DFT results

Formula; Space group; Functional; Enthalpy of formation [eV/atom]
TiPd5P; P4/mmm; PBEsol; -0.65
InAl3Se4; Pm-3m; MACE-MPA-0 (machine-learned potential); -0.39
ZnMgGeSiP4; I-4; SevenNet-l3i5 (machine-learned potential); -0.32
MgGa3O; Pm-3m; r²SCAN; -0.12